Computed values

hafnium titanium selenide Hf2TiSe6, two-dimensional crystal, -1% uniaxial strain along a shortest lattice vector | DFT-PBEsol | theoretical band gap 0.00 eV
Bi2Se2Te, two-dimensional crystal | DFT (LDA) | theoretical band gap 1.08 eV
barium magnesium iron hydride BaMgFeH6 in F-43m | GW (G₀W₀@PBE) | theoretical band gap 2.14 eV
cobalt nickel silicide CoNi4Si10 in C2/m, +0.5% biaxial strain in the (001) plane | DFT-PBEsol | theoretical band gap 0.00 eV
ordered BiTe0.5Se0.5 in P3m1 | HSE06@PBE (remark: doubtful: the k-points may have missed a band edge, or a crossing of bands) | theoretical band gap 0.42 eV
potassium silver gallium fluoride K2AgGaF6 in Fm-3m | DFT-PBEsol | theoretical band gap 2.00 eV
SnSiN2O in Cc | DFT-PBE | theoretical band gap 2.19 eV
intermetallic MoAl in Cmmm, +4.5% uniaxial strain along [100], other dimensions held | DFT-r2SCAN | theoretical band gap 0.00 eV
tin selenide (SnSe), two-dimensional crystal, +1.5% biaxial strain in its plane | DFT (LDA) | theoretical band gap 1.00 eV
intermetallic CaCu5 in P6/mmm | TPSS | theoretical band gap 0.00 eV
LiBSiSe4 in I-4 | PBE0@PBE | theoretical band gap 4.12 eV
ordered HgSe0.75S0.25 in P-43m, +1.2% biaxial strain in the (001) plane | PBE+D3(BJ) | theoretical band gap 0.00 eV